Computed values

1. Cd3Mg2S4Te (No. 160): PBEsol hole effective mass m_h* harmonically averaged over directions 0.415 m0, G_VRH 16.42 GPa, aggregate Young's modulus Y (VRH) 44.72 GPa, elastic modulus C11 81.89 GPa, elastic modulus C12 42.31 GPa